Q: What does Boltzmann equation in r2SCAN+U give for iron(II) pyroborate (P-1, #2)?
A: The wave-like tunneling fraction of the lattice thermal conductivity at 300 K from the Boltzmann transport equation with r2SCAN+U is 13.11 % and the average frequency-normalised phonon broadening at 300 K from r2SCAN+U Boltzmann transport calculations is 3.34 %.

Q: What does Boltzmann equation in r2SCAN+U give for Rb5GdMo4O16 (P2/m, #10)?
A: The wave-like tunneling fraction of the lattice thermal conductivity at 300 K from the Boltzmann transport equation with r2SCAN+U is 49.36 % and the average frequency-normalised phonon broadening at 300 K from r2SCAN+U Boltzmann transport calculations is 7.71 %.

Q: What does Boltzmann equation in r2SCAN+U give for Cu2NiSiO5 (C2/m, #12)?
A: The wave-like tunneling fraction of the lattice thermal conductivity at 300 K from the Boltzmann transport equation with r2SCAN+U is 5.34 % and the average frequency-normalised phonon broadening at 300 K from r2SCAN+U Boltzmann transport calculations is 2.26 %.

Task: estimate the Boltzmann equation in r2SCAN+U result for MnGa2O4 (Fd-3m).
Answer: wave-like tunneling fraction of the lattice thermal conductivity at 300 K from the Boltzmann transport equation with r2SCAN+U 3.54 % and average frequency-normalised phonon broadening at 300 K from r2SCAN+U Boltzmann transport calculations 1.81 %

Task: estimate the Boltzmann equation in r2SCAN+U result for ZnNi3B4O10 (P1, #1).
Answer: wave-like tunneling fraction of the lattice thermal conductivity at 300 K from the Boltzmann transport equation with r2SCAN+U 7.99 % and average frequency-normalised phonon broadening at 300 K from r2SCAN+U Boltzmann transport calculations 2.09 %

Task: estimate the Boltzmann equation in r2SCAN+U+rVV10 result for AlVTe2O8 (P21/c, #14).
Answer: wave-like tunneling fraction of the lattice thermal conductivity at 300 K from the Boltzmann transport equation with r2SCAN+U 15.00 %, smallest eigenvalue of the κ_lat tensor (r2SCAN+U+vdW, T = 300 K) 2.22 W/m·K, κ_L,max/κ_L,min at 300 K from the r²SCAN+U phonon BTE 1.72, mean relative phonon linewidth at 300 K (dispersion-corrected r2SCAN+U) 1.9 % and r2SCAN+U BTE lattice thermal conductivity κ_lat at 300 K, averaged over x, y and z 3.24 W/m·K

Q: What does Boltzmann equation in r2SCAN+U give for Cu5FeO8 (F-43m, #216)?
A: The wave-like tunneling fraction of the lattice thermal conductivity at 300 K from the Boltzmann transport equation with r2SCAN+U is 2.00 % and the mode-averaged phonon linewidth normalized by frequency at 300 K in r2SCAN with a Hubbard U correction is 1.3 %.

Task: estimate the Boltzmann equation in r2SCAN+U result for PdCrSbO6 (P42nm, #102).
Answer: wave-like tunneling fraction of the lattice thermal conductivity at 300 K from the Boltzmann transport equation with r2SCAN+U 1.43 % and average frequency-normalised phonon broadening at 300 K from r2SCAN+U Boltzmann transport calculations 0.62 %

Task: estimate the Boltzmann equation in r2SCAN+U result for sarcopside-type nickel orthophosphate (P21/c, #14).
Answer: wave-like tunneling fraction of the lattice thermal conductivity at 300 K from the Boltzmann transport equation with r2SCAN+U 3.90 % and average frequency-normalised phonon broadening at 300 K from r2SCAN+U Boltzmann transport calculations 1.46 %

Q: What does Boltzmann equation in r2SCAN+U give for orthorhombic thulium chromite?
A: The wave-like tunneling fraction of the lattice thermal conductivity at 300 K from the Boltzmann transport equation with r2SCAN+U is 3.94 % and the average frequency-normalised phonon broadening at 300 K from r2SCAN+U Boltzmann transport calculations is 1.49 %.

Q: What does Boltzmann equation in r2SCAN+U give for ilmenite-type CuVO3 (R-3, #148)?
A: The wave-like tunneling fraction of the lattice thermal conductivity at 300 K from the Boltzmann transport equation with r2SCAN+U is 15.24 %, the κ_L,max/κ_L,min at 300 K from the r²SCAN+U phonon BTE is 1.90, the lowest directional κ_L at 300 K (r2SCAN+U, phonon BTE) is 2.20 W/m·K, the average frequency-normalised phonon broadening at 300 K from r2SCAN+U Boltzmann transport calculations is 4.68 % and the r2SCAN+U BTE lattice thermal conductivity κ_lat at 300 K, averaged over x, y and z is 3.52 W/m·K.

Q: What does Boltzmann equation in r2SCAN+U give for Cu5O2(AsO4)2 (P-1, #2)?
A: The wave-like tunneling fraction of the lattice thermal conductivity at 300 K from the Boltzmann transport equation with r2SCAN+U is 18.00 % and the average frequency-normalised phonon broadening at 300 K from r2SCAN+U Boltzmann transport calculations is 3.90 %.

Q: What does Boltzmann equation in r2SCAN+U give for cupric phosphate (P-1, #2)?
A: The wave-like tunneling fraction of the lattice thermal conductivity at 300 K from the Boltzmann transport equation with r2SCAN+U is 6.21 % and the average frequency-normalised phonon broadening at 300 K from r2SCAN+U Boltzmann transport calculations is 2.28 %.

Task: estimate the Boltzmann equation in r2SCAN+U result for GdMoO4Cl (C2/m, #12).
Answer: wave-like tunneling fraction of the lattice thermal conductivity at 300 K from the Boltzmann transport equation with r2SCAN+U 16.00 % and average frequency-normalised phonon broadening at 300 K from r2SCAN+U Boltzmann transport calculations 4.30 %

Task: estimate the Boltzmann equation in r2SCAN+U result for BaSr2Y2Cu2PtO10 (Cm).
Answer: wave-like tunneling fraction of the lattice thermal conductivity at 300 K from the Boltzmann transport equation with r2SCAN+U 21.47 % and average frequency-normalised phonon broadening at 300 K from r2SCAN+U Boltzmann transport calculations 3.39 %

Q: What does Boltzmann equation in r2SCAN+U give for alpha-sodium ferrite (R-3m, #166)?
A: The wave-like tunneling fraction of the lattice thermal conductivity at 300 K from the Boltzmann transport equation with r2SCAN+U is 1.94 % and the average frequency-normalised phonon broadening at 300 K from r2SCAN+U Boltzmann transport calculations is 2.42 %.

Task: estimate the Boltzmann equation in r2SCAN+U result for CuNiMnO4 (Imma, #74).
Answer: wave-like tunneling fraction of the lattice thermal conductivity at 300 K from the Boltzmann transport equation with r2SCAN+U 6.00 % and mode-averaged phonon linewidth normalized by frequency at 300 K in r2SCAN with a Hubbard U correction 1.9 %

Task: estimate the Boltzmann equation in r2SCAN+U result for GdCrTeO6 (P-31c, #163).
Answer: wave-like tunneling fraction of the lattice thermal conductivity at 300 K from the Boltzmann transport equation with r2SCAN+U 2.97 % and average frequency-normalised phonon broadening at 300 K from r2SCAN+U Boltzmann transport calculations 0.80 %

Q: What does Boltzmann equation in r2SCAN+U give for RaCuZnF7 (P21/c, #14)?
A: The wave-like tunneling fraction of the lattice thermal conductivity at 300 K from the Boltzmann transport equation with r2SCAN+U is 18.08 % and the average frequency-normalised phonon broadening at 300 K from r2SCAN+U Boltzmann transport calculations is 3.36 %.

Task: estimate the Boltzmann equation in r2SCAN+U result for MnV2O5 (Cmcm, #63).
Answer: wave-like tunneling fraction of the lattice thermal conductivity at 300 K from the Boltzmann transport equation with r2SCAN+U 4.97 % and average frequency-normalised phonon broadening at 300 K from r2SCAN+U Boltzmann transport calculations 2.33 %

Task: estimate the Boltzmann equation in r2SCAN+U result for NiMnSb2O6 (C2/c, #15).
Answer: wave-like tunneling fraction of the lattice thermal conductivity at 300 K from the Boltzmann transport equation with r2SCAN+U 7.63 % and average frequency-normalised phonon broadening at 300 K from r2SCAN+U Boltzmann transport calculations 2.01 %

Task: estimate the Boltzmann equation in r2SCAN+U result for manganese trifluoride (C2/c, #15).
Answer: wave-like tunneling fraction of the lattice thermal conductivity at 300 K from the Boltzmann transport equation with r2SCAN+U 8.88 % and mode-averaged phonon linewidth normalized by frequency at 300 K in r2SCAN with a Hubbard U correction 3.1 %

Task: estimate the Boltzmann equation in r2SCAN+U result for BaMn2O(PO4)2 (C2, #5).
Answer: wave-like tunneling fraction of the lattice thermal conductivity at 300 K from the Boltzmann transport equation with r2SCAN+U 10.17 % and average frequency-normalised phonon broadening at 300 K from r2SCAN+U Boltzmann transport calculations 2.29 %

Task: estimate the Boltzmann equation in r2SCAN+U result for delafossite CuGaO2 (R-3m).
Answer: wave-like tunneling fraction of the lattice thermal conductivity at 300 K from the Boltzmann transport equation with r2SCAN+U 0.55 %, κ_L,max/κ_L,min at 300 K from the r²SCAN+U phonon BTE 1.63, lowest directional κ_L at 300 K (r2SCAN+U, phonon BTE) 23.21 W/m·K, average frequency-normalised phonon broadening at 300 K from r2SCAN+U Boltzmann transport calculations 1.89 %, r2SCAN+U BTE lattice thermal conductivity κ_lat at 300 K, averaged over x, y and z 28.07 W/m·K and mean phonon thermal conductivity κ_ph at 300 K and 20 nm grain size calculated using r2SCAN with a Hubbard U correction 7.82 W/m·K

Task: estimate the Boltzmann equation in r2SCAN+U result for Mg2FeTa2O8 (C2/c, #15).
Answer: wave-like tunneling fraction of the lattice thermal conductivity at 300 K from the Boltzmann transport equation with r2SCAN+U 11.00 % and average frequency-normalised phonon broadening at 300 K from r2SCAN+U Boltzmann transport calculations 1.70 %

Task: estimate the Boltzmann equation in r2SCAN+U result for NiAsO3 (P1).
Answer: wave-like tunneling fraction of the lattice thermal conductivity at 300 K from the Boltzmann transport equation with r2SCAN+U 4.00 % and average frequency-normalised phonon broadening at 300 K from r2SCAN+U Boltzmann transport calculations 2.00 %

Q: What does Boltzmann equation in r2SCAN+U give for MgCoTi(PO4)3 (R3c, #161)?
A: The wave-like tunneling fraction of the lattice thermal conductivity at 300 K from the Boltzmann transport equation with r2SCAN+U is 25.24 % and the average frequency-normalised phonon broadening at 300 K from r2SCAN+U Boltzmann transport calculations is 2.61 %.

Q: What does Boltzmann equation in r2SCAN+U give for BaFe(PO4)2 (C2/m, #12)?
A: The wave-like tunneling fraction of the lattice thermal conductivity at 300 K from the Boltzmann transport equation with r2SCAN+U is 16.85 % and the mode-averaged phonon linewidth normalized by frequency at 300 K in r2SCAN with a Hubbard U correction is 3.9 %.

Q: What does Boltzmann equation in r2SCAN+U give for NiTiO3 (R3c)?
A: The wave-like tunneling fraction of the lattice thermal conductivity at 300 K from the Boltzmann transport equation with r2SCAN+U is 3.00 % and the average frequency-normalised phonon broadening at 300 K from r2SCAN+U Boltzmann transport calculations is 1.60 %.

Task: estimate the Boltzmann equation in r2SCAN+U result for orthorhombic YMnO3 (Pnma).
Answer: wave-like tunneling fraction of the lattice thermal conductivity at 300 K from the Boltzmann transport equation with r2SCAN+U 8.66 % and average frequency-normalised phonon broadening at 300 K from r2SCAN+U Boltzmann transport calculations 1.91 %

Q: What does Boltzmann equation in r2SCAN+U give for LiMnVO4 (Cmcm, #63)?
A: The wave-like tunneling fraction of the lattice thermal conductivity at 300 K from the Boltzmann transport equation with r2SCAN+U is 7.00 % and the average frequency-normalised phonon broadening at 300 K from r2SCAN+U Boltzmann transport calculations is 4.20 %.

Task: estimate the Boltzmann equation in r2SCAN+U result for NiGaCrO4 (P4122, #91).
Answer: wave-like tunneling fraction of the lattice thermal conductivity at 300 K from the Boltzmann transport equation with r2SCAN+U 0.99 % and mode-averaged phonon linewidth normalized by frequency at 300 K in r2SCAN with a Hubbard U correction 0.6 %